Simulation summary

| Compound | Case | Method | Remark | Absolute IR intensity A per cell (E-field perpendicular to the surface) [km/mol] |
|---|---|---|---|---|
| bare (110)-oriented W | band of the antisymmetric C-H stretch of CH3 bonded to Si (2 modes per cell) at the reacting site after the step SiMe3(NMe2) → SiMe3* + NMe2*, computational cell 1.1 nm² in area | r²SCAN+rVV10 | not checked against measurements; the product may have lower forms | 3.6 |